WC gives WSiGe (P4/mmm, no. 123) ((1+1) SL) a density of states within about 0.4 eV of the Fermi level of 0.217 states/eV per atom.
PBEsol predicts that In<sub>2</sub>Al<sub>2</sub>P<sub>2</sub>BiSb (Pm, no. 6) ((3+3) SL) has a density of states within about 0.4 eV of the Fermi level of 0.187 states/eV per atom.
r2SCAN predicts that CuNiInSb (Pm, no. 6) ((1+1) SL) has a density of states within about 0.4 eV of the Fermi level of 0.417 states/eV per atom.
GFN1-xTB (tight binding) predicts that NbMoSe4 (Cm) has a density of states within about 0.4 eV of the Fermi level of 0.569 states/eV per atom, a shear modulus (Hill average) of 26.69 GPa, a Young's modulus (Hill average) of 69.72 GPa, a highest zone-centre vibration of the computed cell of 281.7 cm⁻¹ and a Poisson's ratio (Hill average) of 0.306.
r2SCAN predicts that fcc Ca (Fm-3m) has a density of states within about 0.4 eV of the Fermi level of 1.029 states/eV per atom.
BLYP predicts that HfZrV<sub>2</sub>Re<sub>2</sub> (Imm2, no. 44) ((1+1) SL) has a density of states within about 0.4 eV of the Fermi level of 0.703 states/eV per atom.
r2SCAN predicts that HfZrCN (C2/m, no. 12) ((1+1) SL) has a density of states within about 0.4 eV of the Fermi level of 0.232 states/eV per atom.
PBE gives CoPdPtNi<sub>2</sub> (Pc, no. 7) ((2+2) SL) a density of states within about 0.4 eV of the Fermi level of 1.265 states/eV per atom, a spin polarisation near the Fermi level of -60.96 % and a largest spin moment on one atom of 1.825 μB.
PBE gives hcp Hf (P63/mmc) a density of states within about 0.4 eV of the Fermi level of 0.909 states/eV per atom, a Drude plasma energy (mean over directions) of 4.160 eV, a Drude plasma energy (in the basal plane) of 4.092 eV, a Drude plasma energy (along c) of 4.292 eV, a resistivity times mean free path, ρλ (mean over directions) of 13.81 10⁻¹⁶ Ω m² and a resistivity times mean free path, ρλ (in the basal plane) of 15.11 10⁻¹⁶ Ω m².
PBE predicts that ZrTaMo (Cmmm, no. 65) ((1+1) SL) has a density of states within about 0.4 eV of the Fermi level of 1.143 states/eV per atom.
PBEsol gives Hf<sub>2</sub>Ti<sub>2</sub>CN (P2, no. 3) ((2+2) SL) a density of states within about 0.4 eV of the Fermi level of 0.542 states/eV per atom.
PBE predicts that ScTaAlAs (Pm, no. 6) has a density of states within about 0.4 eV of the Fermi level of 0.364 states/eV per atom.
WC gives Mg<sub>2</sub>Pt<sub>2</sub>TlHgSi<sub>2</sub> (P3m1, no. 156) ((1+1) SL) a density of states within about 0.4 eV of the Fermi level of 0.331 states/eV per atom.
rev-vdW-DF2 predicts that MoReS<sub>2</sub>Se<sub>2</sub> (Cm, no. 8) has a density of states within about 0.4 eV of the Fermi level of 0.410 states/eV per atom.
PBEsol predicts that ZrTiN (Pmn2<sub>1</sub>, no. 31) has a density of states within about 0.4 eV of the Fermi level of 0.546 states/eV per atom.
PBEsol predicts that Nb<sub>3</sub>AsP<sub>2</sub> (Imm2, no. 44) has a density of states within about 0.4 eV of the Fermi level of 0.285 states/eV per atom.
BLYP predicts that WC-type TaN has a density of states within about 0.4 eV of the Fermi level of 0.060 states/eV per atom.
PBE predicts that InSn (P4/mmm, no. 123) ((1+1) SL) has a density of states within about 0.4 eV of the Fermi level of 0.516 states/eV per atom, a Drude plasma energy (mean over directions) of 9.780 eV, a Drude plasma energy (in the basal plane) of 9.884 eV, a Drude plasma energy (along c) of 9.570 eV, a resistivity times mean free path, ρλ (mean over directions) of 7.245 10⁻¹⁶ Ω m² and a resistivity times mean free path, ρλ (in the basal plane) of 7.133 10⁻¹⁶ Ω m².
r2SCAN predicts that Pb<sub>2</sub>CSn (P3m1, no. 156) has a density of states within about 0.4 eV of the Fermi level of 0.471 states/eV per atom.
PBEsol gives Pb<sub>4</sub>C<sub>2</sub>SiGe (Pm, no. 6) ((1+1) SL) a density of states within about 0.4 eV of the Fermi level of 0.248 states/eV per atom.
r2SCAN predicts that Ti<sub>2</sub>TaAlC<sub>2</sub> (P6<sub>3</sub>/mmc, no. 194) has a density of states within about 0.4 eV of the Fermi level of 0.330 states/eV per atom.
r2SCAN gives Li2AgBi (F-43m) a density of states within about 0.4 eV of the Fermi level of 0.050 states/eV per atom.
PBEsol predicts that CoNi<sub>2</sub>Cu<sub>3</sub> (P3m1, no. 156) has a density of states within about 0.4 eV of the Fermi level of 0.889 states/eV per atom, a spin polarisation near the Fermi level of -43.42 % and a largest spin moment on one atom of 1.583 μB.
PBE predicts that AuAgIn<sub>2</sub> (Pmma, no. 51) has a density of states within about 0.4 eV of the Fermi level of 0.381 states/eV per atom.
WC predicts that TaInSeS (Pmm2, no. 25) ((1+1) SL) has a density of states within about 0.4 eV of the Fermi level of 0.362 states/eV per atom.
revPBE predicts that TaMoW6 (R-3m) (1 + 1 superlattice) has a density of states within about 0.4 eV of the Fermi level of 0.435 states/eV per atom.
WC predicts that Co<sub>2</sub>Pd<sub>2</sub>BiSbAs<sub>2</sub> (Pmm2, no. 25) ((2+2) SL) has a density of states within about 0.4 eV of the Fermi level of 0.683 states/eV per atom.
r2SCAN gives W<sub>6</sub>ReMo (P2/m, no. 10) ((2+2) SL) a density of states within about 0.4 eV of the Fermi level of 0.554 states/eV per atom.
PBE gives RuPtNi2Si4 (Pm) a density of states within about 0.4 eV of the Fermi level of 0.317 states/eV per atom.
PBE predicts that MoWSi<sub>2</sub>C<sub>4</sub> (P3m1, no. 156) ((1+1) SL) has a density of states within about 0.4 eV of the Fermi level of 0.420 states/eV per atom.
BLYP gives HfZr3C2N2 (Cmmm) (1 + 1 superlattice) a density of states within about 0.4 eV of the Fermi level of 0.257 states/eV per atom.
PW91 predicts that LiAg<sub>3</sub> (P6<sub>3</sub>/mmc, no. 194) has a density of states within about 0.4 eV of the Fermi level of 0.290 states/eV per atom.